Computed values

## Mg₂Ga₂PN (Imma)
HSE results
remark: doubtful: the cell and its end members may not have kept one structure
energy of mixing ΔE_mix (reference states: MgGaN and MgGaP, both in space group P4/nmm): 117.0 meV/atom